{"formula": "Rb4MgCl6", "sg": "No. 167", "xc": "r²SCAN+rVV10", "formation energy per atom [eV/atom]": -2.3}
{"formula": "BaSrGe", "sg": "No. 62", "xc": "r2SCAN meta-GGA", "formation energy per atom [eV/atom]": -0.7}
{"formula": "Ge7As5", "sg": "No. 55", "xc": "r2SCAN meta-GGA", "formation energy per atom [eV/atom]": 0.0}
{"formula": "BaMoO3", "sg": "P4/mmm", "xc": "r²SCAN+U", "formation energy per atom [eV/atom]": -2.6, "experimental value": "BaMoO3 (Pm-3m): formation enthalpy -289 kcal/mol (298 K)"}
{"formula": "Zn3As2O6", "sg": "Pbam", "xc": "r2SCAN meta-GGA", "formation energy per atom [eV/atom]": -1.5}
{"formula": "Cs3K(TeO3)2", "sg": "No. 147", "xc": "r²SCAN+rVV10", "formation energy per atom [eV/atom]": -1.7}
{"formula": "YBe2B13", "sg": "No. 12", "xc": "r²SCAN+rVV10", "formation energy per atom [eV/atom]": -0.1}
{"formula": "Sr4Ca2Pb2Mg3NiW4O24", "sg": "No. 2", "xc": "r2SCAN meta-GGA", "formation energy per atom [eV/atom]": -2.7}
{"formula": "Pt8Cu7In3", "sg": "No. 65", "xc": "vdW-DF-cx", "formation energy per atom [eV/atom]": -0.3}
{"formula": "Y11AgTa4O28", "sg": "No. 3", "xc": "r²SCANh", "formation energy per atom [eV/atom]": -3.5}
{"formula": "AlP2O6NH3F", "sg": "No. 143", "xc": "r2SCAN meta-GGA", "formation energy per atom [eV/atom]": -2.1}
{"formula": "Cu2GaBi2", "sg": "I4/mmm", "xc": "r2SCAN meta-GGA", "formation energy per atom [eV/atom]": 0.2}